gaseous Si(OH)(OMe)3, name: hydroxytrimethoxysilane by PBE0-D3(BJ)//ωB97X-D3(BJ) (remark: not checked against measurements) → vertical ionisation energy (VIE) 10.03 eV, ionization energy (adiabatic) 9.42 eV
dissociative (e,2e) reaction of gas-phase SbH<sub>2</sub>I leading to neutral SbHI and the H⁺ ion by r2SCAN-D4//ωB97X-D3(BJ) (remark: not checked against measurements) → thermodynamic threshold (T = 0 K) 16.18 eV
TiN (100), bare, tricarbonyl(1,3-cyclohexadiene)ruthenium adsorbed on a full inhibitor layer of bis(dimethylamino)dimethylsilane (bound by SiMe2(NMe2)2 → SiC4H12N* + C2H6N*; 1.1 per nm²), less one molecule per cell,, 1.78 nm² surface unit cell by r2SCAN+rVV10 (remark: not checked against measurements) → molecular adsorption energy, E(surface + molecule) − E(surface) − E(molecule) -1.12 eV
amorphous Si3N4 with 4.3 NH2 and 4.3 NH per nm², reaction [C6H5S]* + MoO2Cl2 → Cl* + [C6H5S]MoO2Cl at a full inhibitor layer of benzenethiol (bound by PhSH + NH2* → C6H5S* + NH3; 3.4 per nm²), 1.16 nm² cell, gas at 10 Pa by transition-state theory on HSE06-D3(BJ)//r2SCAN+rVV10 (remark: not checked against measurements; its edge-sharing tetrahedra may be unusually reactive; one patch of a glass that a learned potential made; the slab has a lower form; with estimated vibrations) → log10 of the rate constant from the adsorbed state in s⁻¹ at 400 °C -1.3